- β-Si3N4(0001) with a mixed termination of 6.0 NH2 nm⁻² and 6.0 NH nm⁻², etch step (*N)2(*NH)Hf(NH2) + HF(g) + H2O(g) → (*N)2(*NH)HfF + H2O(g) + NH3(g) (HF replacing NH2, with H2O as the proton's relay; Hf in place of the reacting Si atom; the site also has a dative bond to *NH), in-plane cell area of 1.50 nm²: HSE06-D3(BJ)//r2SCAN+rVV10 calculated gap of the thin slab with its surface states (before the step) 4.13 eV, highest occupied level of the slab (before the step, relative to vacuum) -4.86 eV, lowest unoccupied level of the slab (before the step, relative to vacuum) -0.73 eV, calculated gap of the thin slab with its surface states (after the step, with any gaseous product gone) 4.33 eV, highest occupied level of the slab (after the step, with any gaseous product gone, relative to vacuum) -5.13 eV, lowest unoccupied level of the slab (after the step, with any gaseous product gone, relative to vacuum) -0.80 eV
- α-cristobalite SiO2(101) surface with 4.9 single silanol groups/nm², reaction O-AlCl2* + OH → O-AlCl(OH)* + Cl (ligand's substitution by a radical; following O-H* + AlCl3 → O-AlCl2* + HCl; the grafted Al is bonded to one O and one OH of the surface), simulation cell of area 1.63 nm²: r2SCAN+rVV10 calculated gap of the thin slab with its surface states (before the step) 6.41 eV, calculated gap of the thin slab with its surface states (at the transition state) 2.02 eV, calculated gap of the thin slab with its surface states (after the step, with any gaseous product gone) 6.37 eV
- fluorinated α-Al2O3(0001), with 15.3 bridging F per nm², etch step *AlF3 + HF(g) → *AlF3-F + H (on 1 O) (HF splitting its H-F bond), in-plane cell area of 1.37 nm²: HSE06-D3(BJ)//r2SCAN+rVV10 (remark: a surface atom is also pulled from its site; the reacting atom has left the lattice) calculated gap of the thin slab with its surface states (with the products adsorbed) 7.89 eV
- Si(110) with a single hydrogen atom chemisorbed on each first-layer silicon atom, etch step (*Si)(*SiH)2SiF + H2O(g) → (*Si)(*SiH)SiF(OH) + *SiH2 (H2O breaking the Si-Si chain bond), in-plane cell area of 1.25 nm²: HSE06-D3(BJ)//r2SCAN+rVV10 (remark: its k-points omit Γ, so the gap may be too wide) calculated gap of the thin slab with its surface states (before the step) 2.51 eV, highest occupied level of the slab (before the step, relative to vacuum) -5.70 eV, lowest unoccupied level of the slab (before the step, relative to vacuum) -3.18 eV, calculated gap of the thin slab with its surface states (at the transition state) 2.40 eV, calculated gap of the thin slab with its surface states (with the products adsorbed) 2.49 eV
- GaN(10-10) surface with one terminal Ga-F bond per top-layer Ga and one terminal N-H bond per top-layer N, etch step *NH + HBr(g) → Br (on 1 Ga) + *NH-H (HBr splitting its H-Br bond), in-plane cell area of 0.99 nm²: HSE06-D3(BJ)//r2SCAN+rVV10 calculated gap of the thin slab with its surface states (before the step) 3.85 eV, highest occupied level of the slab (before the step, relative to vacuum) -8.71 eV, lowest unoccupied level of the slab (before the step, relative to vacuum) -4.86 eV, calculated gap of the thin slab with its surface states (at the transition state) 3.75 eV, calculated gap of the thin slab with its surface states (with the products adsorbed) 3.85 eV
- AlN(0001) with OH and H2O coadsorbed on first-layer Al at fractional coverages of 0.75 and 0.25, respectively, etch step *Al + *OH + HBr(g) → *Al-Br + H2O(g) (HBr turning OH into H2O), in-plane cell area of 1.00 nm²: HSE06-D3(BJ)//r2SCAN+rVV10 (remark: one edge is a state of the slab's back; other bonds change too; the polar slab has an unscreened field; the surface is metastable, as it has a lower form) calculated gap of the thin slab with its surface states (after the step, with any gaseous product gone) 3.72 eV, highest occupied level of the slab (after the step, with any gaseous product gone, relative to vacuum) -7.50 eV, lowest unoccupied level of the slab (after the step, with any gaseous product gone, relative to vacuum) -3.79 eV
- H-covered 4H-SiC(000-1), reaction Al(CH3)3(g) + H* → Al(CH3)2* + CH4(g) (exchange with a surface group; the two bonds swap partners) at a surface C atom, 0.98 nm² cell: HSE06-D3(BJ)//r2SCAN+rVV10 (remark: its k-points omit Γ, so the gap may be too wide) calculated gap of the thin slab with its surface states (before the step) 3.81 eV, highest occupied level of the slab (before the step, relative to vacuum) -4.56 eV, lowest unoccupied level of the slab (before the step, relative to vacuum) -0.75 eV, calculated gap of the thin slab with its surface states (at the transition state) 3.81 eV, calculated gap of the thin slab with its surface states (after the step, with any gaseous product gone) 3.79 eV, highest occupied level of the slab (after the step, with any gaseous product gone, relative to vacuum) -4.82 eV
- dimerized Ge(100)-(2×1) with one terminal Ge-F bond per dimer atom, etch step (*Ge)2GeF2 + HF(g) → (*Ge)GeF3 + *GeH (HF breaking the Ge-Ge back bond; once the site has reacted with 1 F2), in-plane cell area of 1.28 nm²: HSE06-D3(BJ)//r2SCAN+rVV10 (remark: its k-points omit Γ, so the gap may be too wide) calculated gap of the thin slab with its surface states (before the step) 1.75 eV, highest occupied level of the slab (before the step, relative to vacuum) -7.62 eV, lowest unoccupied level of the slab (before the step, relative to vacuum) -5.87 eV, calculated gap of the thin slab with its surface states (at the transition state) 1.56 eV, calculated gap of the thin slab with its surface states (with the products adsorbed) 1.84 eV
- amorphous Si2N2O surface bearing 1.7 NH2 groups, 3.4 OH groups and 3.4 NH groups per square nanometer, etch step (*NH)2(*O)Si(OH) + HCl(g) → (*NH)(*O)SiCl(OH) + *NH2 (HCl breaking the Si-N back bond), Si site with initial bond lengths Si-O 1.62, 1.66 Å and Si-N 1.70, 1.73 Å, breaking the 1.73 Å bond, 1.18 nm² cell: HSE06-D3(BJ)//r2SCAN+rVV10 (remark: one patch of a glass that a learned potential made; one site of one small amorphous model; the saddle covers only a later part of the step; the surface is metastable, as it has a lower form) calculated gap of the thin slab with its surface states (at the transition state) 5.25 eV
- Si0.5Ge0.5(100), with OH on each dimer's Si and H on its Ge, on alternate sides of the row, etch step (*Ge)(*GeH)(*Si)Si(OH) + H2O(g) + H2O(g) → (*Ge)(*Si)Si(OH)2 + *GeH2 + H2O(g) (H2O breaking the Si-Ge dimer bond, with a second H2O as the proton's relay), at the Si that starts bonded to O at 1.66, Si at 2.36, Ge at 2.40 and Ge at 2.46 Å, whose 2.46 Å bond breaks, 1.22 nm² cell: HSE06-D3(BJ)//r2SCAN+rVV10 (remark: its k-points omit Γ, so the gap may be too wide; one random arrangement of the alloy) calculated gap of the thin slab with its surface states (before the step) 1.89 eV, highest occupied level of the slab (before the step, relative to vacuum) -4.99 eV, lowest unoccupied level of the slab (before the step, relative to vacuum) -3.10 eV, calculated gap of the thin slab with its surface states (at the transition state) 1.89 eV, calculated gap of the thin slab with its surface states (after the step, with any gaseous product gone) 1.95 eV, highest occupied level of the slab (after the step, with any gaseous product gone, relative to vacuum) -5.04 eV
- monolayer h-BN, etch step ClF3(g) → ClF2 (near the surface, with no covalent bond to it) + F (on 1 B), where the ClF2 is held as an anion (ClF3 breaking its Cl-F bond), in-plane cell area of 1.35 nm²: HSE06-D3(BJ)//r2SCAN+rVV10 (remark: its electronic state is in doubt) calculated gap of the thin slab with its surface states (with the products adsorbed) 0.62 eV
- clean a-HfO2 slab, reaction SiMe3(NMe2) → SiMe3* + NMe2* (dissociative adsorption), simulation cell of area 1.19 nm²: HSE06-D3(BJ)//r2SCAN+rVV10 (remark: one patch of a glass that a learned potential made) calculated gap of the thin slab with its surface states (before the step) 5.28 eV, highest occupied level of the slab (before the step, relative to vacuum) -7.80 eV, lowest unoccupied level of the slab (before the step, relative to vacuum) -2.52 eV, calculated gap of the thin slab with its surface states (with the products adsorbed) 3.62 eV
- clean (110)-oriented GaP surface, reaction SiH4(g) → SiH3* + H* (dissociative adsorption; SiH3 goes to the P atom and H to the Ga atom) at two bonded surface atoms (bare Ga and bare P), simulation cell of area 1.25 nm²: HSE06-D3(BJ)//r2SCAN+rVV10 (remark: its k-points omit Γ, so the gap may be too wide) calculated gap of the thin slab with its surface states (before the step) 2.34 eV, highest occupied level of the slab (before the step, relative to vacuum) -6.03 eV, lowest unoccupied level of the slab (before the step, relative to vacuum) -3.69 eV, calculated gap of the thin slab with its surface states (with the products adsorbed) 2.41 eV